First-principles data

Crystal & Symmetry & Functional & Remark & Enthalpy of mixing ΔH_mix from the Pnma end members ZnHfO3 and ZnSnO3 [meV/atom] \\
\hline
Zn4Hf3SnO12 & P-1 & r2SCAN & doubtful: the cell and its end members may not have kept one structure & -0.090 \\
Zn2HfSnO6 & P21/c & LAK & doubtful: it includes the strain energy of another functional's geometry & 0.036 \\